compound & case & method & remark & result \\
\hline
missing oxygen atom in amorphous In-Ga-Zn oxide with In, Ga and Zn in the atomic ratio 1:3:2 & S2 (168-atom structural model) & HISS + transition-state theory with r²SCAN prefactors & a learned potential made the glass; not checked against measurements & log10 of the diffusivity's Arrhenius prefactor in cm²/s (charge +2, 100 to 400 °C) -0.9 \\
hydrogen interstitial defect in a-In-Zn-O, In/Zn = 2/1 & S1 (168-atom structural model) & HISS + transition-state theory with r²SCAN prefactors & a learned potential made the glass; the activation energy is too high, to judge by measurements & log10 of the diffusivity's Arrhenius prefactor in cm²/s (charge +1, 100 to 400 °C) -0.2 \\
hydrogen interstitial in a-In$_2$O$_3$ & S2 (180-atom structural model) & HSE06 (relaxed in HSE06) + transition-state theory with r²SCAN prefactors & a learned potential made the glass; the activation energy is too high, to judge by measurements & log10 of the diffusivity's Arrhenius prefactor in cm²/s (charge +1, 100 to 400 °C) -1.5 \\
H_i defect in amorphous In-Ga-Zn oxide, cation ratio In:Ga:Zn = 5:1:6 & S1 (162-atom structural model) & r²SCAN + transition-state theory & a learned potential made the glass; the activation energy is too high, to judge by measurements & log10 of the diffusivity's Arrhenius prefactor in cm²/s (charge +1, 100 to 400 °C) -1.1 \\